wurtzite GaN [P63mc], Al on Ga's site next to a vacancy of Ga, net spin 2 μB at charge -1 and 1 μB at charge -2 / HISS + one-dimensional multiphonon theory with HSE06 coupling (remark: from an extrapolated curve; other routes probably dominate; such values missed their lab check badly, and real capture can be far faster) / hole trapping cross-section at 300 K, direct multiphonon mechanism, trap charge -2 before capture: 2e-21 cm²
GaAs, antisite Ga on the As sublattice (Ga(As)), net magnetization 1 μB (q = -1), 0 μB (q = -2) / r²SCAN + one-dimensional multiphonon theory with HSE06 coupling (remark: from an extrapolated curve; other routes probably dominate; such values missed their lab check badly, and real capture can be far faster) / hole trapping cross-section at 300 K, direct multiphonon mechanism, trap charge -2 before capture: 5e-18 cm²
4H-SiC [P6_3mc, #186], pair made of vanadium incorporated on the Si sublattice and Sc incorporated on the Si sublattice, both on k sites of Si, spin moment 0 μB in charge state 0 and 1 μB in charge state -1, metastable in charge state 0 / HISS + one-dimensional multiphonon theory with HSE06 coupling (remark: other routes probably dominate; such values missed their lab check badly, and real capture can be far faster) / electron capture cross section by direct multiphonon emission at 300 K for the defect in charge state 0: 9.6e-24 cm² / hole trapping cross-section at 300 K, direct multiphonon mechanism, trap charge -1 before capture: 6.3e-20 cm²
ferroelectric orthorhombic HfO2, Sc incorporated on the Hf sublattice (Sc(Hf)), net magnetization 2 μB (q = +1), 1 μB (q = 0) / HISS + one-dimensional multiphonon theory with HSE06 coupling (remark: the same atoms are lower as another defect; near or past the s-wave limit, so it only shows fast capture; such values missed their lab check badly, and real capture can be far faster) / hole trapping cross-section at 300 K, direct multiphonon mechanism, trap charge 0 before capture: 2.3e-14 cm²
GaP, P vacancy (V(P)), net magnetization 1 μB (q = +2), 0 μB (q = +1) / DD-r²SCAN + one-dimensional multiphonon theory with HSE06 coupling (remark: one charge is never the lowest (negative U); such values missed their lab check badly, and real capture can be far faster) / hole trapping cross-section at 300 K, direct multiphonon mechanism, trap charge +1 before capture: 7.4e-19 cm²
α-Al2O3 [R-3c, #167], pair made of the O vacancy and C incorporated on the O sublattice (V(O)–C(O)), total spin moment of 0 μB in the +2 charge state and 1 μB in the +1 charge state, with a metastable structure in the +2 charge state / HSE06 + one-dimensional multiphonon theory (remark: a lower electronic state was found; the carrier changes its orbital on the way; one vibration describes it poorly; such values missed their lab check badly, and real capture can be far faster) / hole trapping cross-section at 300 K, direct multiphonon mechanism, trap charge +1 before capture: 8.3e-24 cm² / hole trapping cross-section at 450 K, direct multiphonon mechanism, trap charge +1 before capture: 4.1e-23 cm² / hole trapping coefficient at 300 K via direct multiphonon emission, trap charge state +1 prior to capture: 6.7e-17 cm³/s / apparent activation energy E_σ for hole capture at charge +1, from the cross-section near 300 K: 0.10 eV
beta-Si3N4, pair made of the N vacancy and Al incorporated on the Si sublattice (V(N)–Al(Si)), nitrogen site having 3 silicon neighbours, mean distance 1.73 Å, excess of spin-up over spin-down worth 0 μB at charge 0 and 1 μB at charge -1 / DD-r²SCAN + one-dimensional multiphonon theory with HSE06 coupling (remark: from an extrapolated curve; such values missed their lab check badly, and real capture can be far faster) / electron capture cross section by direct multiphonon emission at 300 K for the defect in charge state 0: 8.2e-21 cm²
hexagonal La2O3, Ti incorporated on the La sublattice (Ti(La)), net magnetization 0 μB (q = -1), 1 μB (q = -2) / HSE06 + one-dimensional multiphonon theory (remark: the spin is unsure; a lower electronic state was found; such values missed their lab check badly, and real capture can be far faster) / electron capture cross section by direct multiphonon emission at 300 K for the defect in charge state -1: 5.1e-18 cm² / electron capture cross section by direct multiphonon emission at 150 K for the defect in charge state -1: 5.8e-19 cm² / electron capture cross section by direct multiphonon emission at 450 K for the defect in charge state -1: 1.4e-17 cm² / direct multiphonon electron capture coefficient at 300 K for the defect in charge state -1: 5.8e-11 cm³/s / thermal activation energy of σ_n near 300 K, electron capture at q = -1: 0.07 eV
zinc-blende ZnS [F-43m], Pb on Zn's site, net spin 0 μB at charge +2 and 1 μB at charge +1 / r²SCAN + one-dimensional multiphonon theory with HSE06 coupling (remark: other routes probably dominate; such values missed their lab check badly, and real capture can be far faster) / hole trapping cross-section at 300 K, direct multiphonon mechanism, trap charge +1 before capture: 1.1e-22 cm²